r²SCAN gives NaSrSn2 [Cmcm, #63] a net magnetic moment of 0.00 μB/atom.